Q: What does HSE06 with spin–orbit coupling give for electrons in Sr3Al2P4 (C2/c)?
A: The Seebeck coefficient α for a doping density of 1e+18/cm³ at room temperature is -460 uV/K, the Seebeck coefficient α for a doping density of 1e+19/cm³ at room temperature is -265 uV/K, the Seebeck coefficient α for a doping density of 1e+20/cm³ at room temperature is -106 uV/K and the Seebeck coefficient α for a doping density of 1e+21/cm³ at room temperature is -62 uV/K.

Q: What does HSE06 with spin–orbit coupling give for electrons as charge carriers in ordered CdSn0.5Ge0.5As2 (I-4)?
A: The Seebeck coefficient α for a doping density of 1e+18/cm³ at room temperature is -106 uV/K and the Seebeck coefficient α for a doping density of 1e+19/cm³ at room temperature is -34 uV/K.